First-principles data

Calculations on a surface Pt atom (bonded to 9 Pt, and to Cl of the adsorbate; level with the adsorbate-free surface's top heavy atom; one of 6 alike) beside the adsorbed product of the step SiH2Cl* → SiH2* + Cl* (earlier: SiH2Cl2 dissociates at its bond to Cl) on pristine Pt(111) (adsorbed at a surface density of 0.94 × 10¹⁴ per cm²) with RPBE ΔSCF on r2SCAN+rVV10 geometries (remark: its lab check passed, but had no case like this; the program warned about the relaxation's electronic state; the product may have lower forms) yield an EB(Pt 4f7/2) (EF = 0, calibrated to one experimental line) of 70.94 eV and a Pt 4f7/2 binding energy shift relative to the substrate peak of -0.12 eV.